We ran BEEF-vdW on Be substituting for Zn in Zn2SiO4 [I-42d] (1 in 8) (remark: doubtful: it includes the strain energy of another functional's geometry) and found that its energy of substitution is -2.0 eV. We ran PET-OMat-S (machine-learned potential) on S incorporated on the Se sublattice in monoclinic AgAlSe2O8 [C2/m] (site fraction 1/8) and found that its energy of substitution is -3.1 eV. When Si incorporated on the Sb sublattice (site 4 of 4) in rhombohedral ordered In0.75Al0.25Sb [R3m] (site fraction 1/16) is calculated with GGA-PBEsol, the energy of substitution is 0.9 eV. When Eu incorporated on the Sr sublattice in trigonal ordered Sr0.5Ca0.5AuSn [P-3m1] (site fraction 1/6) is calculated with MACE-MPA-0 (machine-learned potential), the energy of substitution is 0.0 eV. We ran r²SCAN on Al substituting for Ga (14-fold site) in YRuGa3 [Pm-3m] (1 in 18) and found that its energy of substitution is 0.3 eV. We ran HSE on Cd incorporated on the Pd sublattice in monoclinic Pd4Ag3Cu [C2/m] (site fraction 1/16) (remark: doubtful: it includes the strain energy of another functional's geometry) and found that its energy of substitution is -0.8 eV. When In incorporated on the Ge sublattice (6-fold site) in monoclinic SrGe2O5 [C2/c] (site fraction 1/8) is calculated with GGA-PBEsol, the energy of substitution is 2.2 eV. We ran GGA-PBEsol on Co incorporated on the Al sublattice in FeSi-type PdAl (site fraction 1/16) and found that its energy of substitution is 2.6 eV. We ran r²SCAN on Bi incorporated on the Si sublattice in cubic Pd2Si [Fm-3m] (site fraction 1/8) and found that its energy of substitution is 2.4 eV. When Au incorporated on the Ag sublattice (7-fold site) in rhombohedral LaAg8Te6 [R-3] (site fraction 1/16) is calculated with r2SCAN+rVV10, the energy of substitution is 0.1 eV. We ran GGA-PBEsol on In substituting for Hg (site 3 of 4) in MgHg4Te5 [Cm] (1 in 12) (remark: doubtful) and found that its energy of substitution is 0.0 eV. When Ag incorporated on the Zn sublattice in orthorhombic ZnSiN2 [Pna21] (site fraction 1/8) is calculated with OFR2 (remark: doubtful: it includes the strain energy of another functional's geometry), the energy of substitution is 3.5 eV. When Cr incorporated on the Hf sublattice in monoclinic HfSe3 [P21/m] (site fraction 1/8) is calculated with r2SCAN+rVV10, the energy of substitution is 3.6 eV. We ran mBEEF on Sb incorporated on the Se sublattice (next to 4 Ag and 2 Bi) in monoclinic Ag3BiSe4 [C2/m] (site fraction 1/16) (remark: doubtful: it includes the strain energy of another functional's geometry) and found that its energy of substitution is 0.4 eV. We ran r²SCAN on Li incorporated on the Zn sublattice in tetragonal ZnTa2N4 [I41/amd] (site fraction 1/4) and found that its energy of substitution is 0.6 eV. We ran r²SCAN on Ta incorporated on the Pt sublattice in hexagonal Pt2B [P63/mmc] (site fraction 1/16) and found that its energy of substitution is -0.4 eV. We ran GGA-PBEsol on Ru incorporated on the Co sublattice (next to 4 B, 2 Co and 9 Ni) in orthorhombic FeCo4Ni3B4 [Amm2] (site fraction 1/12) (remark: doubtful) and found that its energy of substitution is 0.7 eV. When Pb incorporated on the Sn sublattice in cubic Rh7Sn [Fm-3m] (site fraction 1/4) is calculated with r²SCAN, the energy of substitution is 1.4 eV. When Ru substituting for Al (site 1 of 4) in kyanite (Al2SiO5) [P-1] (1 in 8) is calculated with r²SCAN, the energy of substitution is 7.0 eV. When Ge incorporated on the P sublattice in tetragonal TaPO5 [P4/nmm] (site fraction 1/8) is calculated with rev-vdW-DF2 (remark: doubtful: it includes the strain energy of another functional's geometry), the energy of substitution is 4.7 eV. We ran r²SCAN on Bi incorporated on the Se sublattice in 1T-SnSe2 [P-3m1] (site fraction 1/18) (remark: doubtful: it includes the strain energy of another functional's geometry) and found that its energy of substitution is 1.9 eV. We ran HSE on P incorporated on the Se sublattice (site 3 of 7) in trigonal ordered ZnS0.125Se0.875 [P3m1] (site fraction 1/21) and found that its energy of substitution is 2.5 eV. When Al incorporated on the Ni sublattice in tetragonal Hf4NiSi [P4/mcc] (site fraction 1/4) is calculated with r2SCAN+rVV10 (remark: doubtful: it includes the strain energy of another functional's geometry), the energy of substitution is 0.3 eV. We ran r²SCAN on Si incorporated on the Cu sublattice in tetragonal CuInTe2 [I-42d] (site fraction 1/8) and found that its energy of substitution is 3.0 eV.